Computed values

| Crystal | Symmetry | Case | Theory | Remark | Result |
|---|---|---|---|---|---|
| Ge7C9 | P3m1 | - | r2SCAN | - | mass density 5.615 g/cm³; average nearest-neighbor distance 1.812 Å; cell parameter a 3.147 Å; unit cell dimension c 21.25 Å; average of the 4 shortest interatomic distances from the C site 1.888 Å |
| intermetallic Ta₄Mo₃ | P6/mmm, no. 191 | - | LDA | - | density of states N(E) averaged over approximately EF ± 0.2 eV 0.900 states/eV per atom |
| intermetallic ZnPt₂In | Pmm2, no. 25 | cell parameters taken from MgPt₂In | r2SCAN | - | density of states N(E) averaged over approximately EF ± 0.2 eV 0.272 states/eV per atom; average vF 10.89 10⁵ m/s |
| Ca5NbO6 | C2/m | - | PBEsol | without LO-TO splitting | highest Γ-point phonon frequency 434 1/cm |
| intermetallic Pd₂Ga₃ | P-3m1, no. 164 | cell parameters taken from Pd₂Al₃ | r2SCAN | - | density of states N(E) averaged over approximately EF ± 0.2 eV 0.256 states/eV per atom |
| ordered Mg₀.₂₅Cd₀.₇₅O | P-43m, no. 215 | -0.75% uniaxial deformation along [110] | HSE06 | - | calculated band-gap energy 1.82 eV |
| intermetallic WPtRh | P4/nmm, no. 129 | - | r2SCAN | - | wavenumber of the lowest-lying optical phonon at the Brillouin zone centre (negative if imaginary) 44.57 1/cm |
| ordered NaBeSb₀.₅As₀.₅ | P-3m1, no. 164 | superlattice period 2 + 2 | r2SCAN | - | mass density 3.447 g/cm³; average nearest-neighbor distance 2.607 Å; cell parameter a 3.998 Å; unit cell dimension c 18.14 Å; average nearest-neighbor distance around As (CN = 3) 2.308 Å; average nearest-neighbor distance around Sb (CN = 3) 2.308 Å |
| MgZnSSe | Pmm2 | at 1 GPa | PBEsol | - | calculated minimum vertical band gap 2.015 eV |
| YScIn₂N₄ (yttrium scandium indium nitride) | P2/m, no. 10 | - | mBEEF | - | ΔHf -0.88 eV per atom |
| Be₃CdS₃Se | R3m, no. 160 | - | LDA | - | direction-averaged hole mass mh (harmonic mean) 0.451 m_e |
| VMoS3Se | P1 | - | HSE06+D3(BJ) | - | calculated band-gap energy 0.00 eV |
| LaO₂ (lanthanum oxide) | P-1, no. 2 | - | PBEsol | - | volume per atom 15.8 A^3/atom |
| KBC | P-6m2, no. 187 | - | PBEsol | - | mass density 3.038 g/cm³; average nearest-neighbor distance 2.043 Å; cell parameter a 2.845 Å; unit cell dimension c 4.828 Å; average of the 18 shortest interatomic distances from the K site 2.895 Å |
| MgNiP (magnesium nickel phosphide) | P4/nmm, no. 129 | - | PET-OMat-S (machine-learned potential) | - | shear modulus (VRH average) 50.52 GPa; Young's modulus (Voigt–Reuss–Hill average) 130.8 GPa; elastic modulus C11 166.0 GPa; elastic modulus C12 62.64 GPa; elastic modulus C13 80.28 GPa; elastic modulus C33 180.2 GPa |
| L12 Fe₃Ga | - | (001) in-plane biaxial strain of -1% | HSE03 | - | calculated band-gap energy 0.00 eV |